Computed values

With r2SCAN+rVV10, we obtain for Au1 Ba1 La1 S1 Se2 [Cmcm] an avg. on-site spring constant k of Ba of 60 N/m, an avg. on-site spring constant k of La of 119 N/m, an avg. on-site spring constant k of Au of 42 N/m, an avg. on-site spring constant k of Se of 83 N/m and an avg. on-site spring constant k of S of 93 N/m.